Within r²SCAN, Nb₂IrPtSi₂ (niobium iridium platinum silicide) (space group P2₁/c, No. 14) (SL with (m, n) = (2, 2)) is found to have an avg. distance from Pt to its 4 NNs of 2.443 angstrom and an avg. distance from Ir to its 4 NNs of 2.421 angstrom.